ωB97M(2)//PBE0-D3(BJ) predicts that the gas-phase reaction [Mo(NMe2)4]2 → 2 Mo(NMe2)4 (remark: not checked against measurements; the dimer is a loose pair) has a dissociation enthalpy at 298 K of 19.9 kJ/mol.

PBE0-D3(BJ) gives gaseous Al(N(CH3)2)Cl2 a Al-N distance (centre to ligand) of 1.751 Å, a Al-Cl distance (centre to ligand) of 2.084 Å, an intrinsic atomic orbital charge on the central Al of 1.08 e and a Bader charge on the central Al of 2.40 e.

r²SCAN-D4//ωB97X-D3(BJ) gives the TaCl + F channel of gas-phase TaFCl dissociation (remark: not checked against measurements; includes a large, rough spin-orbit shift; a ground state's spin is unsure) a bond dissociation energy at 0 K of 6.98 eV.

r2SCAN gives Ce:HfO2, tetragonal P42/nmc, 6.25% cation-site substitution, dopants ordered into adjacent cation planes in turn perpendicular to the polar-phase c axis (Hf30Ce2O64 periodic cell, no epitaxial constraint, relaxed lattice) (remark: not checked against measurements) a mean optical permittivity of 4.89.

optB88-vdW//r²SCAN+rVV10 predicts that the reaction C2H3O2* + NH3 → AcOH + NH2* at a full inhibitor layer of acetic acid (bound by AcOH → C2H3O2* + ½ H2; 6.7 per nm²) on bare Cu(111) (1.48 nm² cell) (remark: r2SCAN+rVV10 missed its lab check on layers' densities and losses; other bonds change too) has a transition-state energy (relative to the separated reactants) of 0.39 eV, a reaction energy (from the separated reactants to the adsorbed products) of 0.39 eV, a reaction energy (from the separated reactants to the separated products) of 0.94 eV and a desorption energy of the gaseous product of 0.56 eV.

PBE0-D3(BJ)/SMD//B3LYP-D4 gives the aqueous cleavage of the Si-O bond of Si(OSi(OH)3)(OH)2-OSi(OH)3 (a cluster model of SiO2) by OH⁻ (associative pathway, 3 additional explicit waters, etchant concentration 1 mol/L) (remark: this method missed its lab check; the change with temperature is unreliable) a log10 of the Eyring rate per bond in s⁻¹ (80 °C, 1 mol/L of etchant) of 3.5.

r²SCAN on r²SCAN+rVV10 geometries gives a surface Al atom (bonded to 6 Ru and 3 Al, and to Ru of the adsorbate; 0.1 Å above the adsorbate-free surface's top heavy atom) beside intact adsorbed Ru(EtCp)2 on clean (110)-oriented RuAl surface (adsorbed at a surface density of 1.00 × 10¹⁴ per cm²) (remark: partly dissociated, with a bond stretched by over 18%; at best metastable, as a reacted form is lower) a Bader charge of Al (ground state) of 1.73 e and a Bader charge of Al (with the core hole, counting its charge) of 0.29 e.

scalar-relativistic MP2 gives an isolated pair of neutral Si and Pb atoms (lowest electronic state found, relative to the separate atoms) (remark: not checked against measurements) an interaction energy (0.5 Å apart) of 1691.9 eV, an interaction energy (0.7 Å apart) of 581.1 eV, an interaction energy (0.8 Å apart) of 357.6 eV and an interaction energy (0.9 Å apart) of 220.8 eV.